Simulation summary

P-3m1 Rb2PtC2(10-10) on Fm-3m MgS(100) was studied in r²SCAN+rVV10, where its work of separation equals 0.195 J/m², its shortest distance across equals 3.66 Å and its interface dipole equals -0.370 eV. Within r²SCAN+rVV10 with HSE06 band edges, the HfW2(111) [Fd-3m]/KNdTe2(0001) [R-3m] interface (remark: this method failed a lab check: a barrier's change between two metals on one substrate; 4f levels left out) is found to have an electron barrier of 1.72 eV and a hole barrier of -0.135 eV. Ta2Ni(211) [I4/mcm]/CoSi2(111) [Fm-3m] was studied in r²SCAN+rVV10, where its work of separation equals 4.67 J/m², its shortest distance across equals 2.35 Å and its contact potential equals -0.959 eV. Sn on AlGaAs2(001) was studied in r²SCAN with HSE06 band edges (remark: this method failed a lab check: a barrier's change between two contacts on one III–V crystal; this method failed a lab check: a barrier's change between two nitrides or other such compounds on Si or Ge), where its electron barrier equals 0.831 eV and its hole barrier equals 0.908 eV. Pd13Te3(111) [Fd-3m]/Mg(0001) [P6_3/mmc] was studied in r²SCAN+rVV10, where its work of separation equals 3.35 J/m², its shortest distance across equals 2.52 Å and its contact potential equals 0.890 eV. Ta2N(11-2-1) [P-31m]/ZrMo2(111) [Fd-3m], coincidence cell 3 was studied in r²SCAN+rVV10, where its work of separation equals 4.82 J/m², its shortest distance across equals 2.18 Å and its contact potential equals -0.373 eV. the Zr(0001)/ML Bi2Se3 junction was studied in r²SCAN+rVV10 (remark: the sheet didn't stay whole), where its unrelaxed work of separation equals 5.34 J/m², its spacing equals 1.96 Å, its work function of the contact equals 4.40 eV and its change of vacuum level on adding the sheet equals 0.580 eV. PbI2/WS2 bilayer was studied in r²SCAN+rVV10 with HSE06 band edges, where its electron barrier from the lower sheet into the upper equals -0.443 eV. Within r²SCAN+rVV10 with HSE06 band edges, Fm-3m Ir2P(110) on P21/c Ca3WO6(010) (remark: this method failed a lab check: a barrier's change between two metals on one substrate) is found to have an electron barrier of 1.31 eV and a hole barrier of 3.31 eV. Within r²SCAN+rVV10, Au(111) [Fm-3m]/Ru7B3(0001) [P6_3mc] is found to have a work of separation of 3.23 J/m², a shortest distance across of 2.67 Å and a contact potential of 0.684 eV. Within r²SCAN+rVV10, RbNdSe2(10-14) [R-3m]/RbTbSe2(10-14) [R-3m] is found to have a work of separation of 0.917 J/m², a shortest distance across of 2.91 Å and an interface dipole of -0.132 eV. an In0.1875Al0.25Ga0.5625As/GaAsP (P fraction 0.125) heterostructure, coherently strained to (001)-oriented GaAs was studied in HSE06 + SOC, where its electron barrier from the first layer into the second equals 0.000495 eV, its hole barrier from the first layer into the second equals -0.0288 eV, its calculated first layer's gap equals 1.43 eV and its calculated second layer's gap equals 1.40 eV.